Calculated properties

formula & symmetry & case & functional & remark & result \\
\hline
A-type lanthanum oxide & - & La-site Fe, +3 charge state, S = 2, near-C1 symmetry & PBEsol on HSE06 geometries & this charge is never the stable one; a lower, rearranged state exists; not a gapped ground state in this method & sum of Fe atomic spin populations 2.13 electrons; sum of La atomic spin populations 0.05 electrons; sum of O atomic spin populations 1.82 electrons \\
Nb at the (11-22)[1-100] symmetric tilt grain boundary in hcp Ru & - & most stable site, one solute atom per 0.95 nm² & DFT-r2SCAN & - & shortest Nb-Ru distance from the solute 2.67 angstrom; net Bader charge of the Nb solute 1.32 e; V_Voronoi of the Nb solute 14.8 Å^3 \\
Zn-on-Hf substitutional defect near the amorphous HfO2/amorphous InGa3Zn2O8 heterointerface & - & interface 2, depth 5.6 Å into a-HfO2, 7 oxygen neighbors & DFT-r2SCAN & one site in one model; a metastable level in HSE06; the glass itself may hold the carrier; includes a wider rearrangement of the stack; involves a charge at which the stack's own anions bond to each other; not converged with the cell's size; the same calculation in HSE06 missed its lab check & E(0/-1) − EV, with EV of amorphous InGa3Zn2O8 0.42 eV \\
magnesium oxide (MgO) & - & Mg-site Cu, charge-neutral paramagnetic centers with 1 unpaired electron, N_def = 1×10^20 cm^-3 & r2SCAN + T-matrix and Boltzmann transport & this method missed its lab check; leaves out scattering by the defect's spin or reorientation & κL (300 K, defect mass perturbation only) 46.0 W m-1 K-1; lattice thermal conductivity at 300 K with defect scattering from force-constant changes only 48.8 W m-1 K-1 \\
H–P bond cleavage in adsorbed PH, leaving H* and P*, on Ni2Al3(10-11) with Al termination & - & - & RPBE//rev-vdW-DF2 & not checked against measurements & reaction energy with each species adsorbed separately -0.98 eV \\
diamond cubic Si & Fd-3m & Se on Si's site next to Zn on Si's site, charge +1, spin 1/2, about Cs symmetry, nucleus: Si with 4 Si at 2.35 to 2.36 Å, 3.8 Å from the atom with the most spin, mean of 2 alike, the lower in isotropic coupling's size of 2 such & r2SCAN on HSE06 geometries & probably depends on the cell's size; the isotropic part lacks core polarization & ²⁹Si a_iso -4.92 MHz; ²⁹Si anisotropic hyperfine parameter b (with A∥ = a + 2b) -2.21 MHz \\
gallium arsenide (GaAs) & - & As on the Ga site adjacent to As-site Te, charge 0, spin 1/2, about C3v symmetry, nucleus: As with 3 As at 2.51 Å, part of the defect and with the most spin & DFT-HSE06 & the isotropic part lacks core polarization; in a test radical the isotropic part was over 25% off the all-electron value & ⁷⁵As A-tensor principal value closest to zero 1020 MHz; ⁷⁵As principal hyperfine coupling constant of intermediate magnitude 1020 MHz; principal HFCC A(⁷⁵As), greatest in magnitude 1396 MHz \\
beta-Si3N4 & P63/m & Ir on Si's site, charge -2, spin 1/2, about C1 symmetry, nucleus: Si with 4 N at 1.66 to 1.78 Å, 2.78 Å from the atom with the most spin & DFT-HSE06 & the ground state is unsure; the isotropic part lacks core polarization & smallest-magnitude principal value of the ²⁹Si hyperfine tensor 5.42 MHz; ²⁹Si hyperfine parameter A2 (principal values ordered by magnitude) 10.3 MHz; largest-magnitude principal value of the ²⁹Si hyperfine tensor 10.9 MHz \\
amorphous In-Ga-Zn oxide (In:Ga:Zn = 3:1:2) & - & In atom (with a share of the trapped electrons; neighbours O at 2.13, 2.14, 2.19 and 2.24 Å; nearest metal In at 2.78 Å; 2.05 Å from the defect) at an O vacancy (charge 0; the missing O was bonded to 3 In and 1 Ga; nearest metals In at 1.9 Å, In at 2.1 Å, In at 2.3 Å, Ga at 2.9 Å and Zn at 3.3 Å) & LAK on r2SCAN geometries & such values missed their lab check, which had only other elements; a learned potential made the glass & ¹¹⁵In nuclear quadrupole coupling constant (C_Q) -173 MHz; EFG tensor asymmetry 0.51 \\
solution-phase reaction C6H6O + [Ge(OH)6]²⁻ → H2O + [Ge(C6H5O)(OH)5]²⁻ (solvent: water) & - & ligand, in any protonation state: phenolate & r2SCAN-D4/SMD//B3LYP-D4 with no outer waters & not checked against measurements, and ωB97M-V/SMD's mean absolute error on binding constants is 9.3 log units & log_10 K (25 °C) 0.7 \\
a-GaZnO (Ga:Zn = 1:2) & - & O atom (bonded to 2 Ga and 1 Zn; 3.86 Å from the defect) at interstitial H (charge -1; as H on metal; nearest metals Zn at 1.6 Å, Zn at 1.7 Å, Ga at 2.7 Å, Zn at 3.0 Å and Ga at 3.5 Å) & LAK on r2SCAN geometries & such values missed their lab check; a learned potential made the glass; usually not the lowest form at this charge; includes a lasting rearrangement of the glass & C_Q (e²qQ/h) of ¹⁷O 4.06 MHz \\
a-InZnO (In:Zn = 1:3) & - & O atom (bonded to 2 In and 2 Zn; 3.32 Å from the defect) at interstitial H (charge +1; as a hydroxyl; nearest metals Zn at 2.3 Å, Zn at 2.5 Å, In at 2.8 Å, In at 2.8 Å and In at 3.0 Å) & LAK on r2SCAN geometries & such values missed their lab check; a learned potential made the glass; includes a lasting rearrangement of the glass & C_Q (e²qQ/h) of ¹⁷O 1.51 MHz \\
3C-silicon carbide & F-43m & Si-site Au, net magnetization 1 μB (q = +2), 2 μB (q = +1) & DFT-HSE06 & such barriers missed their lab check, and real ones can be far lower & classical barrier to hole trapping by the defect in charge state +1, from configuration-coordinate curves 0.01 eV; Eb (Marcus), hole capture, q = +1 0.02 eV \\
a C vacancy near the interface of nitrided SiO2 on the polar faces of 4H-SiC & - & 5.8 Å into the 4H-SiC from interface 2, the C face, (000-1), of 4H-SiC against nitrided SiO2, at a site bonded to 4 Si & HISS & one site in one model; the same calculation in HSE06 missed its lab check & disproportionation energy U_eff for 2 D^q → D^(q+1) + D^(q−1), q = +1 0.13 eV; disproportionation energy U_eff for 2 D^q → D^(q+1) + D^(q−1), q = 0 1.27 eV; disproportionation energy U_eff for 2 D^q → D^(q+1) + D^(q−1), q = -1 -0.13 eV \\
an O vacancy near the interface of amorphous La2O3 on amorphous HfO2 & - & 5.8 Å into the amorphous La2O3 from interface 2, at a site bonded to 4 La & DFT-r2SCAN & one site in one model; shallow levels aren't counted; includes a wider rearrangement of the stack; a lower structure may be missing & preferred charge state for a Fermi level at the valence band top of amorphous La2O3 2 e; most stable charge state when EF lies at the CBM of a-La2O3 0.00 e \\
monolayer H-WTe2 on a polar monolayer of α-In2Se3-type Ga2S3 & - & 1×1 on 1×1 cells, the polar layer strained to fit, the polar layer's dipole towards H-WTe2, which lies on its fourfold side & rev-vdW-DF2 & not checked against measurements & electrostatic potential difference (top vacuum minus bottom vacuum) 1.475 V \\
interface-adjacent O interstitial in the Al2SiO5/GaN(0001) heterostructure & - & 1.3 Å into a-Al2SiO5 from interface 2, N-face GaN(000-1)/a-Al2SiO5, bonded to 2 Al + 1 Si for q = +2, to 3 Al for q = -2 & DFT-HSE06 & one site in one model; the glass itself may hold the carrier; the defect moves or rebonds away from this site; this method missed its lab check; includes rebonding & vertical charge transition level above the GaN VBM (charge +1 → 0) 1.24 eV; relaxation energy after the vertical transition from charge +1 to 0 1.07 eV; configuration coordinate displacement ΔQ for the +1/0 transition 4.3 amu^½ Å \\
TiN(100) after 11.2 per nm² N-to-2 O replacements on the bare surface & - & recoil ejection of Ti from the surface, 11.6 eV Ti recoil perpendicular to and away from the surface, site 0.44 Å below the outermost atom, 5 Ti–O surface bonds, cell area 0.71 nm², 0 K, one run & r2SCAN molecular dynamics & - & instantaneous restoring force experienced by Ti at time 8.05 fs 2.71 eV/Å; instantaneous restoring force experienced by Ti at time 16.75 fs 3.84 eV/Å; instantaneous restoring force experienced by Ti at time 24.8 fs 4.45 eV/Å; instantaneous restoring force experienced by Ti at time 36.21 fs 4.15 eV/Å; instantaneous restoring force experienced by Ti at time 50.79 fs 2.50 eV/Å; instantaneous restoring force experienced by Ti at time 67.63 fs 1.46 eV/Å \\
normal As-As bond close to the interface between Al2O3 and the As-terminated GaAs(001) surface & - & 1.5 Å into the GaAs from interface 2, the lower As-terminated (001) face of GaAs against Al2O3, total charge 0, reaction: among the atoms of As-As + H2, a step that breaks As-As, As-H, As-H, O-Al and Al-H and forms As-H, As-H and As-H & HSE06 + transition-state theory with a kT/h prefactor & one path at one site in one model; a more direct path may be much lower; an end point may not be fully relaxed; more than one step, with one saddle converged; r2SCAN's zero-point terms may not suit the hybrids; not checked against measurements & base-10 logarithm of the zero-point-corrected forward rate in s⁻¹ at 125 °C 1.1; base-10 logarithm of the zero-point-corrected forward rate in s⁻¹ at 400 °C 6.1; log10 k_−1 (k_−1 in s⁻¹, reverse step, ZPE-corrected) at 125 °C -2.7; log10 k_−1 (k_−1 in s⁻¹, reverse step, ZPE-corrected) at 400 °C 3.9 \\
hydroxylated α-quartz SiO2(0001) with 9.7 geminal Si–OH per nm² & - & band of the rock of CH3 bonded to Si (the highest in wavenumber of 3 such; 3 modes per cell) at the reacting site after the step O-H* + SiMe3(NMe2) → O-SiMe3* + HNMe2, supercell cross-section 1.4 nm² & DFT-PBEsol & not checked against measurements; the product may have lower forms & infrared band strength per cell for out-of-plane polarisation 130 km/mol \\
bare Ir(111) & - & surface Ir atom (bonded to 9 Ir, and to C and Ru of the adsorbate; 0.2 Å above the adsorbate-free surface's top heavy atom) beside intact adsorbed RuCp2, coverage 0.98 per nm² & RPBE ΔSCF on r2SCAN+rVV10 geometries & its lab check passed, but had no case like this; partly dissociated, with a bond stretched by over 18%; at best metastable, as a reacted form is lower & Ir 4f7/2 BE (vs. EF, one-point calibration to experiment) 60.43 eV; iridium 4f7/2 core-electron binding energy shift (ΔCEBE) from the same level in the substrate -0.38 eV \\
cubic gallium phosphide (GaP) & F-43m & P-site O at the P core of the 90° Lomer dislocation, Burgers vector 1/2⟨110⟩, line along ⟨110⟩, glide plane (001), core structure: 5/7 ring, one defect per 15.4 Å of line & DFT-r2SCAN & not checked against measurements; the crystal between the cell's cores is strongly sheared & +1/0 charge-state transition energy in the bulk crystal, away from the dislocation, referenced to the bulk valence band edge 1.05 eV; 0/-1 charge-state transition energy in the bulk crystal, away from the dislocation, referenced to the bulk valence band edge 1.20 eV \\
the first transition state in the aqueous cleavage of the Si-O bond of Si(CH3)(OH)2-OSi(OH)3 (a cluster model of a low-k organosilicate) by two HF & - & 3 further explicit waters, etchant at 1 mol/L, its parts already together, associative path; at this point: Si-F forms & ωB97M-V/SMD//B3LYP-D4 & - & WBI(Si–O_leaving) 0.61; q_IAO(central Si) 1.82 e; partial charge on the leaving oxygen from intrinsic atomic orbital analysis -1.02 e; WBI of the forming Si–F bond 0.20 \\
ring opening of adsorbed cyclo[C(CH3)(O)CHCHCHCH] to CH3C(O)CHCHCHCH* on Pt(111) & - & - & harmonic transition-state theory on r2SCAN+rVV10//rev-vdW-DF2 & the same calculation in rev-vdW-DF2 missed its lab check on barriers & log10(kf/s⁻¹) at 200 °C 4.7; log10(kf/s⁻¹) at 300 °C 6.3; log10(kf/s⁻¹) at 400 °C 7.5; log₁₀ of the backward rate constant kb (s⁻¹) at 300 °C 1.5 \\